DFT results

## sphalerite-type AlN with 2.08% Si occupancy of the cation sites and 2.08% C occupancy of the anion sites, zero stress, one Al47SiCN47 special quasirandom structure (SQS)
DFT-r2SCAN results
remark: not checked against measurements
unit-cell parameter a: 4.370 angstrom

## cubic NiSi2 (nickel disilicide) [Fm-3m], K diffusion via vacancies, Si-substitutional, in a pair with V_Si, rich limits at Δμ_i = 0 or zero vacancy formation energy, whichever is reached first, without other compounds
PBEsol on r2SCAN geometries results
remark: the same calculation in r2SCAN missed its lab check; diffusion in real samples may be far faster
activation energy of diffusion with equilibrium vacancies, Ni-rich: 0.48 eV
activation energy of diffusion with equilibrium vacancies, Si-rich: 1.15 eV

## aqueous cleavage of the Si-H bond of Si(OH)-H on an edge of a ten-atom cage cut from silicon and capped with H, as on a (100) face (a cluster model of silicon) by OH⁻ with N(CH3)4⁺, 1 M pre-complexed etchant, +3 explicit H2O, associative route, alternative to the lowest route found
ωB97M-V/SMD//B3LYP-D4 results
remark: this method missed its lab check
overall free-energy barrier ΔG‡ (25 °C, largest climb from the reactants or any earlier minimum): 52.8 kJ/mol

## orthorhombic Si2CN4 (silicon carbodiimide nitride) [Aea2], interstitial Ta
DD-RSH-CAM results
remark: a lower state may be missing; a charge may not be stable; a further charge may be stable; the carriers may be the host's own; this method missed its lab check
lowest value of q among the stable charge states: -4 e